With PBEsol + Landauer transport, we obtain for interstitial S at the asymmetric 52.2° grain boundary (3 -4 0)/(2 -11 10) (Σ75) in bcc Mo (site ranked 3 of 93 from the most stable by a learned potential, 0.67 solute atoms per nm²) (remark: the same calculation in r2SCAN missed its lab check on pure metals' clean boundaries) a specific resistance added to the clean boundary's of 0.037 fΩ m², a specific resistance of 0.944 fΩ m², a mean electron reflection probability (incident from the (3 -4 0) grain) of 53.8 %, a mean electron reflection probability (incident from the (2 -11 10) grain) of 53.1 % and a Landauer conductance per area of 0.5662 ×10¹⁵ S/m².